First-principles data

gaseous W(OMe), name: methoxotungsten / r²SCAN-D4//ωB97X-D3(BJ) (remark: not checked against measurements; a ground state's spin is unsure; this method's vertical and adiabatic electronic energies are in an impossible order, so at least one is poor) / adiabatic electron affinity (EA_a) 0.89 eV
amorphous In-Ga-Zn oxide (In:Ga:Zn = 1:2:1), Zn atom (bonded to 4 O at 1.89 to 2.24 Å), defect-free, quenched sample 8 / LAK on r²SCAN geometries (remark: such values missed their lab check; a learned potential made the glass) / nuclear quadrupole coupling constant C_Q of ⁶⁷Zn 31.1 MHz
reactant complex of the gas-phase protolysis Ni(EtCp)2 + HCOOH → Ni(EtCp)(HCOO) + EtCpH, triplet; EtCpH: 1-ethylcyclopentadiene / ωB97M-V//ωB97X-D3(BJ) (remark: not checked against measurements) / ΔH_298 with respect to the isolated reactants -26.6 kJ/mol
4H-SiC [P63mc], S on C's site next to interstitial N, 4H polytype, charge +1, C1 symmetry, local vibrational mode: the 2nd highest of 2 found about its light atoms / DFT (r2SCAN) (remark: may lie within the host's longitudinal optical band) / harmonic vibrational frequency 984 1/cm / harmonic vibrational frequency with the defect's ¹⁴N replaced by ¹⁵N 976 1/cm / ω_harm (one ¹²C → ¹³C, 1.43 Å from defect N) 976 1/cm